r²SCAN gives Cu<sub>4</sub>SO<sub>3</sub> in I-42m, #121 a formation energy per atom of -0.52 eV/atom.